Compound; Space group; Case; Theory; net magnetic moment of the simulation cell (spin only) [μB]; Largest atomic spin magnetic moment [μB]
rhombohedral Sn3Ca4GeN8; R-3m, No. 166; neutral V(Ca) center (site 2 of 2), 32-atom cell; GGA-PBEsol; 1.966; 0.178